{"formula": "Mg2In", "sg": "P-62m", "case": "(0001) surface", "xc": "r²SCAN", "surface energy [J/m2]": 0.65}
{"formula": "marcasite-type RuAs2", "sg": "Pnnm", "case": "(001) surface", "xc": "r²SCAN", "surface energy [J/m2]": 1.56}
{"formula": "K3AgAl4O8", "sg": "P21/c", "case": "(101) surface", "xc": "r²SCAN+rVV10", "surface energy [J/m2]": 1.29}
{"formula": "MgCdI4", "sg": "I-4", "case": "(213) surface", "xc": "r²SCAN+rVV10", "surface energy [J/m2]": 0.27}
{"formula": "trigonal Sr3Mg2CdZn3Sb6(11-21)", "sg": "P31m", "xc": "r²SCAN", "surface energy [J/m2]": 0.36}
{"formula": "ZnInSbTe", "sg": "Cc", "case": "(22-3) surface", "xc": "r²SCAN+rVV10", "surface energy [J/m2]": 0.50}
{"formula": "hexagonal KTaSe2(10-12)", "sg": "P63/mmc", "xc": "r²SCAN+rVV10", "surface energy [J/m2]": 0.65}
{"formula": "cubic Ba2Pb(111)", "sg": "Fm-3m", "xc": "r²SCAN", "surface energy [J/m2]": 0.32}
{"formula": "orthorhombic LaMgSb2(010)", "sg": "Pbcm", "xc": "r²SCAN+rVV10", "surface energy [J/m2]": 0.73}